| crystal | symmetry | system | theory | remark | result | experimental value |
|---|---|---|---|---|---|---|
| lanthanum beryllium silicide La4Be61Si6 | No. 150 | - | r2SCAN | - | ΔHf -0.09 eV/atom | - |
| cesium yttrium bismuth telluride CsY4Bi3Te2 | No. 166 | - | r2SCAN+rVV10 | - | compression modulus 45 GPa | - |
| rutile-type RuO2 | - | - | r2SCAN+Gutzwiller | - | ratio of the Gutzwiller effective mass to the band mass 1.09; single-component local moment m_rms of the most magnetic site within the Gutzwiller approximation (GA) 1.46 μ_B | - |
| barium vanadium oxide Ba2V3O8 | No. 32 | - | r2SCAN+U | - | maximum local moment m_max 0.74 μ_B; μ0M 0.17 T; energy advantage of parallel spin alignment over the best alternative arrangement 2 meV per magnetic atom | - |
| lithium molybdenum sulfide Li2Mo3S4 | No. 2 | - | r2SCAN | - | compression modulus 60 GPa | - |
| lithium lanthanum silver telluride LiLa2AgTe4 | No. 81 | - | r2SCAN+rVV10 | - | V/N 33.6 A^3/atom | - |
| platinum cadmium aluminum silicide Pt5Cd2AlSi7 | No. 156 | - | r2SCAN | - | ΔHf -0.47 eV/atom | - |
| CsKLi4Se2S | No. 129 | - | HSE06 | - | ΔHf -1.32 eV/atom | - |
| KBa4Ca(BO3)3Te | No. 140 | - | r2SCAN | - | ΔHf -2.82 eV/atom | - |
| Ir2Au4Be3 intermetallic | No. 139 | - | r2SCAN | - | calculated bandgap energy 0.00 eV | - |
| Pb | Fm-3m | - | r2SCAN | - | magnetization M 0.00 Bohr magnetons per atom | - |
| CsScSeS | No. 160 | - | r2SCAN+rVV10 | - | shear modulus μ 30 GPa; E-modulus 75 GPa | - |
| Ag8Ru8O27 | C222 | compare: elements | PBEsol | - | volume calculated with the PBEsol functional 11.69 A^3/atom; PBEsol formation energy -0.658 eV/atom; largest magnetic moment on any atom in GGA-PBEsol 0.00 μ_B | - |
| Ti9Nb3Sn3C8As3 | No. 6 | - | PBEsol | - | theoretical density 6.43 g/cm³; energy above the lowest-energy combination of other phases 52 meV/atom; density of states at the Fermi level 0.45 per eV per atom | - |
| Ba24Zr3RuO31S | No. 99 | - | HSE06 | - | calculated bandgap energy 2.46 eV | - |
| YCoAl | Imma | (100) surface | r2SCAN | - | surface energy per unit area 1.36 J/m² | - |
| gallium chromium oxide Ga5Cr3O12 | No. 11 | - | r2SCAN+U | - | V/N 10.5 A^3/atom | - |
| NaTlO2 | R-3m | - | HSE06 | - | calculated bandgap energy 1.87 eV | - |
| LaSb2Se | No. 129 | (001) facet | r2SCAN+rVV10 | - | surface energy per unit area 0.49 J/m² | - |
| bixbyite-type Fe2O3 | - | ion: O, by: vacancy, directions: 1 | a search for hops corrected in HSE06 (with a learned potential, which alone relaxed some or all structures) | - | activation energy for oxygen migration by the vacancy mechanism along the most favourable path, calculated with HSE06 0.76 eV | - |
| orthorhombic PtSi | - | - | r2SCAN | - | compression modulus 189 GPa | - |
| MgBeS2 | Pna21 | neutral Mg vacancy | r2SCAN | - | vacancy-induced change in total magnetic moment 2 μ_B | - |
| Sr4Al6O12Se | I-43m | - | an estimate of Ce³⁺'s light (r2SCAN+U ΔSCF and a learned potential's force constants) | - | estimated Stokes shift of the Ce³⁺ emission 0.13 eV; estimated FWHM of each of the two Ce³⁺ emission bands at 300 K 145 meV | - |
| MgAlTaWN4 | No. 31 | (011) facet | r2SCAN | may be polar | surface energy per unit area 2.92 J/m² | - |
| Pb2Al6SnSi6O24 | No. 147 | - | r2SCAN | - | average surface energy γ_avg of the Wulff particle 0.62 J/m²; Wulff area ratio A_{hkl}/A_total for the dominant form 42 %; flatness of the Wulff polyhedron 2.21; elongation of the equilibrium crystal shape 1; Wulff crystal sphericity 0.81; formation energy of a 5-nanometer particle -2.792 eV/atom | - |
| Lu2Sn2O7 | Fd-3m | - | HSE06 | - | calculated bandgap energy 4.42 eV | - |
| La7Ti8Sb9O48 | No. 143 | - | HSE06 | - | ΔHf -2.60 eV/atom | - |
| NiSi2 | Fm-3m | (110) surface, no spin | r2SCAN | - | work function φ 4.61 eV | NiSi2 (Fm-3m): work function = 5.03 eV |
| cesium calcium oxide Cs2CaO2 | No. 72 | (110) facet | r2SCAN+rVV10 | - | surface energy per unit area 0.42 J/m² | - |
| Sc3SbSe2 | C2/c | - | r2SCAN | - | shear modulus μ 46 GPa; E-modulus 116 GPa | - |
| nickel indium oxide Ni2In2O7 | No. 2 | - | r2SCAN | - | compression modulus 116 GPa | - |
| copper hafnium sulfide CuHf4S8 | No. 156 | - | r2SCAN | - | magnetization M 0.00 Bohr magnetons per atom | - |